The (100) face of Mg2Ru2P (P4/mbm) (6.0 Å film) was studied in r2SCAN meta-GGA, where its surface energy equals 1.89 J/m2.
Within PET-MAD-S 1.6 (machine-learned potential), the (100) surface of La2AlSi (P21/m) (5.8 Å film) is found to have a surface energy of 1.10 J/m2.
The (0001) face of Pd3AuSn2Sb6 (R-3) (11.3 Å film) was studied in DFT (PBEsol), where its surface energy equals 0.70 J/m2.
The (001) surface of Sn2HgBi2 (P-1) (23.0 Å film) was studied in DFT-LDA, where its surface energy equals 0.61 J/m2.
The (110) face of Rb2KOCl (Cmcm) (3.9 Å film) was studied in PET-OMAD-S (machine-learned potential), where its surface energy equals 0.24 J/m2.
The (100) face of AgSbS (Pnma) (6.2 Å film) was studied in DFT (PBEsol), where its surface energy equals 0.28 J/m2.
The (100) face of Pd7Au5 (C2/m) (6.4 Å film) was studied in MACE-MPA-0 (machine-learned potential), where its surface energy equals 1.20 J/m2.
Within DFT (PBEsol), the (100) face of ScIn4N5 (I4/m) (10.9 Å film) is found to have a surface energy of 1.22 J/m2.
Within vdW-DF-cx, the (110) face of Mg3La4Y (P4/mmm) (10.9 Å film) (remark: doubtful: it includes the strain energy of another functional's geometry) is found to have a surface energy of 1.06 J/m2.
Within DFT-LDA, the (110) face of Ti2CoGa (P4/mmm) (9.8 Å film) (remark: doubtful: it includes the strain energy of another functional's geometry) is found to have a surface energy of 1.99 J/m2.
The (110) face of ZnInSn (F-43m) (4.6 Å film) was studied in r2SCAN meta-GGA, where its surface energy equals 0.51 J/m2.
Within r2SCAN meta-GGA, the (101) face of RhPd5 (P4/mmm) (10.6 Å film) is found to have a surface energy of 1.91 J/m2.
The (010) face of ScAlO3 (P21/m) (11.3 Å film) was studied in HSE06 hybrid DFT, where its surface energy equals 1.60 J/m2.
The (010) face of InBi (Pmmn) (16.9 Å film) was studied in DFT (PBEsol) (remark: doubtful), where its surface energy equals 0.41 J/m2.
The (100) face of La2Pt2In (P4/mbm) (3.9 Å film) was studied in r2SCAN meta-GGA, where its surface energy equals 1.14 J/m2.
Within r2SCAN+SOC, the (110) face of RhPt2Al3 (P4/mmm) (10.3 Å film) is found to have a surface energy of 1.46 J/m2.
Within r2SCAN meta-GGA, the (11-20) face of CoPt2O6 (P-31m) (10.2 Å film) is found to have a surface energy of 1.60 J/m2.
Within DFT (PBEsol), the (11-20) face of Nb2CuCS2 (P3m1) (8.3 Å film) is found to have a surface energy of 1.58 J/m2.
The (001) face of Ag8Sn (I4/mmm) (6.1 Å film) was studied in DFT (PBEsol), where its surface energy equals 1.03 J/m2.
Within r2SCAN+rVV10, the (001) surface of NiHfAs2 (Pnma) (19.4 Å film) is found to have a surface energy of 1.58 J/m2.
The (11-20) face of CaScB4 (P6/mmm) (7.9 Å film) was studied in PET-OMAD-S (machine-learned potential), where its surface energy equals 2.17 J/m2.
The (010) surface of Mg3S2Se (Immm) (13.2 Å film) was studied in HSE06 hybrid DFT, where its surface energy equals 0.40 J/m2.
Within DFT (PBEsol), the (100) face of Ag2CuInSe4 (I-42m) (14.2 Å film) is found to have a surface energy of 0.33 J/m2.
The (110) face of MgScNiCu (F-43m) (8.8 Å film) was studied in HSE06 hybrid DFT (remark: doubtful: it includes the strain energy of another functional's geometry), where its surface energy equals 1.28 J/m2.
Within MS-PBEl, the (001) face of Ca2Pd6Ga (C2/m) (11.7 Å film) (remark: doubtful: it includes the strain energy of another functional's geometry) is found to have a surface energy of 0.92 J/m2.
The (11-20) face of Mg2NiO3 (P-3m1) (6.0 Å film) was studied in DFT (PBEsol), where its surface energy equals 2.10 J/m2.
Within mBEEF, the (101) face of Ca4ZrPd5 (P4/mmm) (10.1 Å film) (remark: doubtful: it includes the strain energy of another functional's geometry) is found to have a surface energy of 1.23 J/m2.
The (110) face of MgY2Au (P4/mmm) (7.8 Å film) was studied in r2SCAN+D3(BJ)-ATM, where its surface energy equals 1.21 J/m2.
Within r2SCAN meta-GGA, the (110) surface of LaTaN2O (Pmc21) (9.9 Å film) is found to have a surface energy of 1.81 J/m2.
Within DFT-LDA, the (11-20) face of InAlPSb (R3m) (4.2 Å film) (remark: doubtful: it includes the strain energy of another functional's geometry) is found to have a surface energy of 0.44 J/m2.
The (100) surface of BaSrGe3 (Cmcm) (9.7 Å film) was studied in r2SCAN+D3(BJ)-ATM, where its surface energy equals 0.94 J/m2.
Within DFT (PBEsol), the (110) face of Sc3RuPt2 (P4/mmm) (4.6 Å film) is found to have a surface energy of 1.64 J/m2.